First-principles data

cubic perovskite BaTiO3 (-1.2% uniaxial strain along [110]) was studied in DFT-r2SCAN, where its mass density equals 6.117 g cm⁻³, its nearest-neighbor distance averaged over all atoms equals 2.151 angstrom, its shortest bond length from Ba to its first coordination sphere equals 2.790 angstrom, its longest Ba–neighbour distance in the first coordination sphere equals 2.829 angstrom and its average Poisson strain equals 0.275 %. When unstrained BaTiO3 (cubic perovskite, Pm-3m) is measured, the density is 6 g/cm³.

Y2TiAlO6 (space group P4/mmm, #123) was studied in DFT-PBE, where its mass density equals 5.251 g cm⁻³, its nearest-neighbor distance averaged over all atoms equals 2.027 angstrom, its cell parameter a equals 3.805 angstrom, its c lattice constant equals 7.614 angstrom and its Y-site bond length averaged over the 12 nearest neighbours equals 2.692 angstrom.